Simulation summary

formula; space group; method; result
MnGeTeO6; Pna21; r2SCAN+U+rVV10; magnetic moment 0.00 μ_B/atom
CsV2Se2; I4/mmm, tetragonal; r2SCAN+rVV10; "energy lowering from the most stable collinear to a spiral spin structure 0.0 meV per magnetic atom; twist rate of the spin spiral 0 ° per nm; departure from collinearity between the closest mutually rotated neighbouring moments in the spiral 0.00 °; relative reduction in the energy cost of a spin twist due to competing magnetic couplings 5 %"